First-principles data

compound; space group; functional; remark; energy of mixing from Sc2FeZnC and Sc2FeZnB in the P4/mmm structure [meV/atom]
monoclinic Sc₆Fe₃Zn₃B₂C; C2/m, #12; GAM; doubtful: it includes the strain energy of another functional's geometry; -0.349